{"compound": "hexagonal titanium vanadium indium carbide TiVInC", "space_group": "P6₃mc, no. 186", "method": "DFT (PBEsol)", "remark": "without LO-TO splitting", "highest zone-center phonon [cm⁻¹]": 678}
{"compound": "trigonal intermetallic CaScCu₂Ga₂", "space_group": "P3̄m1, no. 164", "method": "PET-OMAD-S (machine-learned potential)", "remark": "without LO-TO splitting", "highest zone-center phonon [cm⁻¹]": 238}
{"compound": "HfNbWC3", "space_group": "P3m1", "method": "PET-MAD-S 1.6 (machine-learned potential)", "remark": "without LO-TO splitting", "highest zone-center phonon [cm⁻¹]": 635}
{"compound": "monoclinic intermetallic Ag₂Zn₈Ga", "space_group": "C2/m, no. 12", "method": "PET-OMAD-S (machine-learned potential)", "remark": "without LO-TO splitting", "highest zone-center phonon [cm⁻¹]": 190}
{"compound": "tetragonal hafnium titanium vanadium nitride HfTi₂V₂N₅", "space_group": "I4/mmm, no. 139", "method": "DFT (PBEsol)", "remark": "without LO-TO splitting", "highest zone-center phonon [cm⁻¹]": 648}
{"compound": "monoclinic WSnS₂Te₂", "space_group": "Cm, no. 8", "method": "rVV10", "remark": "without LO-TO splitting", "highest zone-center phonon [cm⁻¹]": 327}
{"compound": "tetragonal intermetallic Ta₈Ru", "space_group": "I4/mmm, no. 139", "method": "DFT (PBEsol)", "remark": "without LO-TO splitting", "highest zone-center phonon [cm⁻¹]": 181}
{"compound": "monoclinic intermetallic Ti₂TaAl₉", "space_group": "C2/m, no. 12", "method": "PET-MAD-S 1.6 (machine-learned potential)", "remark": "without LO-TO splitting", "highest zone-center phonon [cm⁻¹]": 375}
{"compound": "tetragonal hafnium manganese phosphide HfMn₄P₂", "space_group": "P4₂/mnm, no. 136", "method": "r2SCAN meta-GGA", "remark": "without LO-TO splitting", "highest zone-center phonon [cm⁻¹]": 478}
{"compound": "rhombohedral Ga₄BAs₃Sb₂", "space_group": "R3m, no. 160", "method": "MACE-MPA-0 (machine-learned potential)", "remark": "without LO-TO splitting", "highest zone-center phonon [cm⁻¹]": 449}
{"compound": "Hf4RhCu", "space_group": "P4/mmm", "method": "DFT (PBEsol)", "remark": "without LO-TO splitting", "highest zone-center phonon [cm⁻¹]": 172}
{"compound": "trigonal intermetallic Ni₃Cu₂Al", "space_group": "P3̄m1, no. 164", "method": "DFT (PBEsol)", "remark": "without LO-TO splitting", "highest zone-center phonon [cm⁻¹]": 339}
{"compound": "monoclinic intermetallic MnFe₃Co", "space_group": "Cm, no. 8", "method": "MEAM (force field)", "remark": "without LO-TO splitting", "highest zone-center phonon [cm⁻¹]": 279}
{"compound": "orthorhombic bismuth indium selenide BiInSe₃", "space_group": "Pnma, no. 62", "method": "SevenNet-0 (machine-learned potential)", "remark": "without LO-TO splitting", "highest zone-center phonon [cm⁻¹]": 193}
{"compound": "hexagonal intermetallic Zr₂VFe₃", "space_group": "P6₃/mmc, no. 194", "method": "MACE-MPA-0 (machine-learned potential)", "remark": "without LO-TO splitting", "highest zone-center phonon [cm⁻¹]": 265}
{"compound": "RbCl2F", "space_group": "Cm", "method": "DFT (PBEsol)", "remark": "without LO-TO splitting", "highest zone-center phonon [cm⁻¹]": 368}
{"compound": "monoclinic HfTiS₂Se₂", "space_group": "C2/m, no. 12", "method": "rVV10", "remark": "without LO-TO splitting", "highest zone-center phonon [cm⁻¹]": 310}
{"compound": "trigonal yttrium aluminum silicide YAlSi₂", "space_group": "P3̄m1, no. 164", "method": "MACE-MPA-0 (machine-learned potential)", "remark": "without LO-TO splitting", "highest zone-center phonon [cm⁻¹]": 360}
{"compound": "trigonal Zr₃S₅Te", "space_group": "P31m, no. 157", "method": "PET-MAD-S 1.6+D3(BJ) (machine-learned potential)", "remark": "without LO-TO splitting", "highest zone-center phonon [cm⁻¹]": 314}
{"compound": "Ti3Se", "space_group": "Cmcm", "method": "DFT (PBEsol)", "remark": "without LO-TO splitting", "highest zone-center phonon [cm⁻¹]": 305}
{"compound": "orthorhombic Zr₃SiN", "space_group": "Cmcm, no. 63", "method": "PET-MAD-S 1.6 (machine-learned potential)", "remark": "without LO-TO splitting", "highest zone-center phonon [cm⁻¹]": 518}
{"compound": "cubic cesium iridium hydride Cs₃IrH₆", "space_group": "Fm3̄m, no. 225", "method": "SevenNet-l3i5+D3(BJ) (machine-learned potential)", "remark": "without LO-TO splitting", "highest zone-center phonon [cm⁻¹]": 1914}
{"compound": "rhombohedral intermetallic NiCu₂Al", "space_group": "R3m, no. 160", "method": "DFT (PBEsol)", "remark": "without LO-TO splitting", "highest zone-center phonon [cm⁻¹]": 353}
{"compound": "trigonal cobalt palladium antimonide CoPdSb₂", "space_group": "P3̄m1, no. 164", "method": "DFT (PBEsol)", "remark": "without LO-TO splitting", "highest zone-center phonon [cm⁻¹]": 255}